First-principles data

| crystal | method | remark | result |
|---|---|---|---|
| Cmc21 Ge2ON2(110) on P63mc ZnO(11-20) | r2SCAN+rVV10 with HSE06 band edges | - | valence band offset (Ge₂ON₂ relative to ZnO) -0.589 eV; conduction band offset (Ge₂ON₂ relative to ZnO) 1.35 eV |
| cubic CdTe(110) grown on cubic NaCl(100) | r2SCAN+rVV10 with HSE06 band edges | - | valence band offset (CdTe relative to NaCl) 2.18 eV; conduction band offset (CdTe relative to NaCl) -3.21 eV |
| R-3m RbErO2(10-11) on C2/m MgMoO4(110) | r2SCAN+rVV10 with HSE06 band edges | 4f levels left out | valence band offset (RbErO₂ relative to MgMoO₄) 0.877 eV; conduction band offset (RbErO₂ relative to MgMoO₄) 0.851 eV |
| orthorhombic perovskite YScO₃(100) grown on cubic La₂O₃(110), coincidence cell 2 | r2SCAN+rVV10 with HSE06 band edges | - | valence band offset (YScO₃ relative to La₂O₃) -0.339 eV; conduction band offset (YScO₃ relative to La₂O₃) 1.05 eV |